Calculated properties

We ran DFT (PBEsol) on the (10-10) surface of CoNi3 (#166) (4.9 Å film) and found that its calculated band gap is 0.00 eV.